Ag7Au3 (C2/m) by DFT (r2SCAN) → volume per atom 17.3 Å³/atom